Computed values

Formula, Case, Functional, Remark, Result
N on O's site in amorphous InGaZnO4 (cooled at 270 K/ps), "at an O site originally bonded to Ga at 1.89 Å, Zn at 2.04 Å, Zn at 2.04 Å, Zn at 2.10 Å", HSE06, "a learned potential made the glass; not checked against measurements, and a related check on crystals missed; a single hole may be bound too weakly; one site in one model; may include the glass's own relaxation", effective correlation energy U -0.45 eV
Si dangling bond (backed by two Si and one O) near the interface of SiO2 on Si(001) under 1.5% biaxial compression, 0.8 angstroms inside the silicon from interface 2, HSE06, one site in one model; this method failed its lab check, effective correlation energy U (charge 0) 0.69 eV
O interstitial in amorphous In-Ga-Zn-O (In:Ga:Zn = 10:1:1), "site that forms a peroxide in charge state 0, with one O bonded to In at 2.29 and 2.37 Å and the other to Zn at 2.07 Å and In at 2.18 and 2.30 Å", HSE06 (relaxed in HSE06), "a learned potential made the glass; not checked against measurements, and a related check on crystals missed; one site in one model", effective correlation energy U -0.03 eV
N occupying the oxygen site in amorphous 3:1:2 In-Ga-Zn oxide, "O site, original bond lengths Ga–O 1.88 Å, Zn–O 1.98 Å, In–O 2.11 and 2.27 Å", DD-PBE0, "a learned potential made the glass; not checked against measurements, and a related check on crystals missed; a single hole may be bound too weakly; one site in one model; may include the glass's own relaxation; a lower form of another sort isn't counted", effective correlation energy U -1.01 eV
a-In-Zn-O (In:Zn = 5:1) containing an O_i defect, "at a site where it rests at charge 0 as a peroxide ion, with O bonded to In at 2.19 Å, In at 2.26 Å, In at 2.37 Å, and O bonded to In at 2.18 Å, Zn at 2.20 Å, In at 2.23 Å", r2SCAN, "a learned potential made the glass; not checked against measurements, and a related check on crystals missed; a single hole may be bound too weakly; one site in one model; a lower form of another sort isn't counted", effective correlation energy U -0.40 eV
one N atom replacing one O atom in amorphous In-Zn oxide (In:Zn atomic ratio 1:2), "site: O, original coordination: 4 In (2.11, 2.13, 2.26, 2.32 Å)", HISS, "a learned potential made the glass; not checked against measurements, and a related check on crystals missed; a single hole may be bound too weakly; one site in one model; includes a lasting rearrangement of the glass", effective correlation energy U -1.30 eV
interstitial O in amorphous In-Ga oxide (In:Ga = 2:1), "at a site where it rests at charge 0 as a peroxide ion, with O bonded to Ga at 2.03 Å, In at 2.17 Å, In at 2.58 Å, and O bonded to Ga at 2.13 Å, In at 2.23 Å", HSE06, "a learned potential made the glass; not checked against measurements, and a related check on crystals missed; a single hole may be bound too weakly; one site in one model", effective correlation energy U -1.47 eV
N occupying the oxygen site in amorphous 2:1:1 In-Ga-Zn oxide, "O site originally coordinated by Zn (1.98 Å) and three In (2.07, 2.15 and 2.28 Å)", HSE06 (relaxed in HSE06), "a learned potential made the glass; not checked against measurements, and a related check on crystals missed; one site in one model", effective correlation energy U -0.93 eV
nitrogen incorporated in place of oxygen in the amorphous Ga₂O₃ network, "O site, originally CN = 3 with r(O–Ga) = 1.82, 1.91, 1.95 Å", DD-PBE0, "a learned potential made the glass; not checked against measurements, and a related check on crystals missed; a single hole may be bound too weakly; one site in one model", effective correlation energy U 0.43 eV
C vacancy near the interface of SiO2 on 4H-SiC(1-100), "5.6 Å past interface 1 into 4H-SiC, position bonded to 4 silicon atoms", r2SCAN, one site in one model; not converged with the cell's size; an unsure charge correction; the same calculation in HSE06 missed its lab check, effective correlation energy U (charge -1) -0.66 eV; effective correlation energy U (charge -2) 0.51 eV; effective correlation energy U (charge -3) 0.23 eV
one N atom replacing one O atom in amorphous In-Ga oxide (In:Ga atomic ratio 1:2), "at an O site with original bond lengths of 1.90, 1.90 and 1.97 Å (Ga–O) and 2.54 Å (In–O)", HSE06 (relaxed in HSE06), "a learned potential made the glass; not checked against measurements, and a related check on crystals missed; one site in one model", effective correlation energy U -0.86 eV
near-interface O vacancy in Al₂O₃/Al₀.₂₅Ga₀.₇₅N(0001), "Al₂O₃/Al₀.₂₅Ga₀.₇₅N interface #1 (Ga-polar, (0001)), 3.0 Å on the amorphous Al₂O₃ side, bonded to 4 Al", r2SCAN, one site in one model; a lower structure may be missing; the same calculation in HSE06 missed its lab check, effective correlation energy U (charge +1) 0.22 eV
interface-adjacent H interstitial in the Al₂O₃/GaN(0001) heterostructure, "z = 3.7 Å into the a-Al₂O₃ from interface 1, GaN Ga face (0001) against amorphous Al₂O₃, coordination 1 O (q = +1) and 1 Al (q = -1)", HISS, one site in one model; its depth differs with its charge; the same calculation in HSE06 missed its lab check, effective correlation energy U (charge 0) -3.73 eV
near-interfacial O_i defect in an a-SiO₂/a-InGaZnO₄ stack, "2.9 Å into the amorphous InGaZnO4 from interface 2, bonded to 2 O + 1 Zn at charge +2, bonded to 1 In + 1 Si + 2 Zn at charge -2", TASK, one site in one model; its depth differs with its charge; the same calculation in HSE06 missed its lab check, effective correlation energy U (charge +1) 0.77 eV; effective correlation energy U (charge 0) 0.81 eV
nitrogen incorporated in place of oxygen in the amorphous In₂O₃ network, "O site, originally CN = 3 with r(O–In) = 2.09, 2.14, 2.17 Å", r2SCAN, "a learned potential made the glass; not checked against measurements, and a related check on crystals missed; a single hole may be bound too weakly; one site in one model", effective correlation energy U -0.15 eV
interstitial O in amorphous In-Ga-Zn oxide (In:Ga:Zn = 3:2:1), "at a site where it rests at charge 0 as a peroxide ion, with O bonded to Zn at 2.10 Å, In at 2.13 Å, In at 2.37 Å, and O bonded to Ga at 2.08 Å, In at 2.27 Å, In at 2.58 Å", DD-PBE0, "a learned potential made the glass; not checked against measurements, and a related check on crystals missed; a single hole may be bound too weakly; one site in one model", effective correlation energy U -1.14 eV
interstitial H near the Si₃N₄/Al₀.₂₅Ga₀.₇₅N interfaces on both polar faces, "1.7 Å into the amorphous Si3N4 from interface 1, the metal face, (0001), of Al0.25Ga0.75N against Si3N4, bonded to 1 N at charge +1, bonded to 1 Ga at charge -1", HSE06, "one site in one model; the defect moves or rebonds away from this site; the H stays a proton, with its electrons on the stack's own atoms; this method missed its lab check", effective correlation energy U (charge 0) -0.82 eV
amorphous In-Zn-O (In:Zn = 1:1) containing one interstitial O₂ molecule, "at a site beside a void where it rests at charge 0 as a triplet O2 molecule, with O bonded to In at 2.60 Å, and O bonded to Zn at 2.29 Å, Zn at 2.40 Å", HSE06 (relaxed in HSE06), "a learned potential made the glass; not checked against measurements, and a related check on crystals missed; one site in one model; includes a lasting rearrangement of the glass", effective correlation energy U 0.84 eV
O vacancy near the interface of HfO₂ on SiO₂ on Si(001), "in a-HfO₂, 1.1 Å from interface 2, the first SiO₂–HfO₂ interface, 3-fold Hf-coordinated site", r2SCAN, one site in one model; not converged with the cell's size; a lower structure may be missing; the same calculation in HSE06 missed its lab check, effective correlation energy U (charge +1) -0.01 eV
one N atom replacing one O atom in amorphous In-Ga oxide (In:Ga atomic ratio 1:1), "O site, d(O–Ga) = 1.98, 2.04 Å and d(O–In) = 2.16, 2.54 Å in the pristine structure", HSE06 (relaxed in HSE06), "a learned potential made the glass; not checked against measurements, and a related check on crystals missed; one site in one model", effective correlation energy U -0.70 eV
V_O near the interface of m-HfO₂ (001) over amorphous SiO₂, "2.0 Å from interface 1 in a-SiO₂, coordinated by 2 Si", HISS, one site in one model; a nearby site is lower; a lower state of another sort isn't counted; the same calculation in HSE06 missed its lab check, effective correlation energy U (charge +1) -0.08 eV
a Ge vacancy near the interface of pseudomorphic Si0.75Ge0.25 on Si(001), "3.4 Å into the Si0.75Ge0.25 from interface 1, at a site bonded to 2 Ge + 2 Si", HSE06, one site in one model; includes a wider rearrangement of the stack; this method missed its lab check, effective correlation energy U (charge +1) -0.15 eV; effective correlation energy U (charge 0) 0.79 eV; effective correlation energy U (charge -1) 0.16 eV
interstitial O in amorphous Ga-Zn oxide (Ga:Zn = 1:2), "at a site where it rests at charge 0 as a peroxide ion, with O bonded to Ga at 1.90 Å, Zn at 2.08 Å, and O bonded to Zn at 1.92 Å, Zn at 1.98 Å", r2SCAN, "a learned potential made the glass; not checked against measurements, and a related check on crystals missed; a single hole may be bound too weakly; one site in one model; a lower form of another sort isn't counted", effective correlation energy U -0.64 eV
N occupying the oxygen site in amorphous 2:1:3 In-Ga-Zn oxide, "O site, d(O–Zn) = 1.98, 2.02 Å and d(O–In) = 2.07, 2.23 Å in the pristine structure", HISS, "a learned potential made the glass; not checked against measurements, and a related check on crystals missed; a single hole may be bound too weakly; one site in one model", effective correlation energy U 0.12 eV
single nitrogen vacancy near the interface of fully strained Al₀.₂₅Ga₀.₇₅N on (0001)-oriented GaN, "interface 1: Ga-polar GaN(0001) in contact with Al₀.₂₅Ga₀.₇₅N, site 1.0 Å into Al₀.₂₅Ga₀.₇₅N with 4 Ga neighbours", TASK, one site in one model; the same calculation in HSE06 missed its lab check, effective correlation energy U (charge +2) -0.17 eV; effective correlation energy U (charge +1) 2.82 eV; effective correlation energy U (charge 0) 0.04 eV
interstitial molecular O₂ in amorphous In-Ga-Zn-O with In:Ga:Zn of 1:3:6, "at the edge of a void, settling at charge 0 as a triplet O₂ molecule attached by a 2.43 Å O–Zn bond, the remaining O having zero metal coordination", r2SCAN, "a learned potential made the glass; not checked against measurements, and a related check on crystals missed; one site in one model", effective correlation energy U 0.60 eV
self-trapped holes (a peroxide at charge +2) in amorphous In-Zn oxide (In:Zn = 2:1), "on atoms within a few Å of an O site at the top of the valence band, originally bonded to Zn at 1.88 Å, Zn at 1.90 Å, In at 2.05 Å", HSE06, "a learned potential made the glass; not checked against measurements, and a related check on crystals missed; a single hole may be bound too weakly; one site in one model; includes a lasting rearrangement of the glass; a lower form of another sort isn't counted", effective correlation energy U -1.05 eV
N occupying the oxygen site in amorphous 3:1:1 In-Ga-Zn oxide, site mean, DD-PBE0, "a learned potential made the glass; not checked against measurements, and a related check on crystals missed; a single hole may be bound too weakly", effective correlation energy U -0.04 eV
oxygen vacancy (V_O) close to the interface between amorphous Al₂O₃ and amorphous InGaZn₄O₇, "3.0 Å from interface 2 in a-Al₂O₃, coordinated by 3 Al", HSE06, one site in one model; includes a wider rearrangement of the stack; not converged with the cell's size; a lower structure may be missing; this method missed its lab check, effective correlation energy U (charge +1) -1.37 eV
near-interfacial O_i defect in an a-Al₂O₃/a-InGa₃Zn₂O₈ stack, "1.2 Å into the amorphous Al2O3 from interface 2, bonded to 1 Ga + 1 O + 1 Zn at charge +2, bonded to 2 Al + 1 Zn at charge -2", TASK, one site in one model; includes a wider rearrangement of the stack; not converged with the cell's size; the same calculation in HSE06 missed its lab check, effective correlation energy U (charge -1) -0.10 eV
amorphous In-Zn-O (In:Zn = 1:5) containing one interstitial O₂ molecule, "at a site beside a void where it rests at charge 0 as a triplet O2 molecule, with O bonded to Zn at 2.35 Å, Zn at 2.46 Å, and O bonded to Zn at 2.43 Å", HSE06, "a learned potential made the glass; not checked against measurements, and a related check on crystals missed; one site in one model", effective correlation energy U 0.11 eV